With r²SCAN, we obtain for SrPbGeO₄ (space group P2₁2₁2₁) a bulk modulus of 64 GPa.

With r²SCAN, we obtain for HoFe2B2 (space group I4/mmm) a bulk modulus of 148 GPa.

With r²SCAN, we obtain for YRu₃B₂ (space group P6/mmm) a bulk modulus of 236 GPa.

Calculations on SrPtAl2 (space group Cmcm) with r²SCAN yield a bulk modulus of 65 GPa.

With r²SCAN, we obtain for LaRu₂P (space group Cmcm) a bulk modulus of 144 GPa.

With r²SCAN, we obtain for CaLa₂Cu₆ (space group P6/mmm) a bulk modulus of 67 GPa.

With r2SCAN+rVV10, we obtain for C14H18F6N2O2 (space group P-1) a bulk modulus of 15 GPa.

With r²SCAN, we obtain for Y2Ir3Si5 (space group Ibam) a bulk modulus of 176 GPa.

With r²SCAN, we obtain for La8Sn5As (space group I-4) a bulk modulus of 50 GPa.

Calculations on Ag₃ZnGaAl (space group P2₁/m) with r²SCAN yield a bulk modulus of 96 GPa.

With r²SCAN, we obtain for Mg3FeRh4 (space group Pmmm) a bulk modulus of 143 GPa.

With r²SCAN, we obtain for B2 HfCo a bulk modulus of 152 GPa.

Calculations on Rb₂MnTe₂ (space group Ibam) with r2SCAN+rVV10 yield a bulk modulus of 19 GPa.

Calculations on DyNiGe2 (space group Cmcm) with r²SCAN yield a bulk modulus of 112 GPa.

Calculations on BaCaAuSi3 (space group Fmmm) with r²SCAN yield a bulk modulus of 69 GPa.

With r2SCAN+rVV10, we obtain for Ba₃SrAs₂N (space group Immm) a bulk modulus of 40 GPa.

With r²SCAN, we obtain for Zr₃Ru₄Ga (space group R3̄m) a bulk modulus of 200 GPa.

With r2SCAN+rVV10, we obtain for Sn₃Sb₂Se₆ (space group P3̄) a bulk modulus of 33 GPa.

With r2SCAN+rVV10, we obtain for ordered Sr₀.₅Ca₀.₅Bi₃ (space group P4/mmm) a bulk modulus of 50 GPa.

With r2SCAN+rVV10, we obtain for VMoTeSe₃ (space group P3m1) a bulk modulus of 45 GPa.

Calculations on Sr₂LaMoO₆ (space group P2₁/c) with r2SCAN+U yield a bulk modulus of 129 GPa.

With r²SCAN, we obtain for FePdCu (space group C2/m) a bulk modulus of 172 GPa.

Calculations on Sc₄PdPt₂Zn (space group R3̄m) with r²SCAN yield a bulk modulus of 126 GPa.

Calculations on TmNiIn (space group P6̄2m) with r²SCAN yield a bulk modulus of 99 GPa.